TiRhCu₂ (112) [I4/mmm, No. 139] / r2SCAN+rVV10 / work function: 4.8 eV
TiTaSi [Fddd, No. 70], F at an interstitial site / r²SCAN / binding energy of one added F atom: 1.51 eV / volume that one added F atom takes up: 8.8 Å³ / change of the cell's net moment with one F atom added: 0.00 μB
Hf₃NiSi₃ (001) [C2/m, No. 12], NM calculation / r²SCAN / work function: 3.9 eV
Sr₂ReN₃ (100) [Cmce, No. 64] / r²SCAN / surface energy: 0.4 J/m2
Cd4BeTe5 [R3m] / HSE06 / calculated band gap: 1.8 eV
GaVO₄ [I4̄, No. 82] / an optimally tuned hybrid (PBE-based) / tuned share of exact exchange at short range: 23.5 % / spread of the Wannier function that it's tuned on: 1.03 Å²
Cu2GaAlTe4 [I-4] / HSE06 / formation energy: -0.5 eV/atom
CdAl4As4Se [R3m] / derived from a search for surface states (r2SCAN+rVV10) (remark: may differ on a face or cut of like energy) / share of the crystal's semilocal gap that the face keeps: 77 %
Zr2Ni7 [C2/m], (021) surface, no spin / r²SCAN / surface energy: 2.5 J/m2
Sc₅ZrC₄ [C2/m, No. 12] / r²SCAN (remark: the magnetic order is undecided) / net magnetic moment: 0.1 μB/atom
InGa₃N₄ [Cm, No. 8], Fe at the Ga position / r2SCAN, against HSE06's band edges / defect's donor level, below the conduction-band bottom: 1.75 eV / defect's deepest level, from the nearer band edge: 0.43 eV
ZnCN₂ [I4̄2d, No. 122] / r2SCAN+rVV10 / density: 3.42 g/cm³ / energy above competing phases: -121 meV/atom / cohesive energy: 4.91 eV/atom
Sc₄Co₃Pt [Pmmm, No. 47] / r²SCAN / density: 7.09 g/cm³ / energy above competing phases: 9 meV/atom / cohesive energy: 5.08 eV/atom / states at Fermi level: 0.34 per eV per atom
Li2Mg3Si2 [R3m], (01-15) surface / r2SCAN+rVV10 / surface energy: 0.9 J/m2
Na₃Mn₅Ge₆O₂₀ [P1̄, No. 2] / r2SCAN+U / formation energy: -2.0 eV/atom
Ca₂SnO₄ [Pbam, No. 55], Ag at the Ca position / r2SCAN, against HSE06's band edges / defect's donor level, below the conduction-band bottom: 3.09 eV / defect's acceptor level, above the valence-band top: 2.19 eV / defect's deepest level, from the nearer band edge: 2.19 eV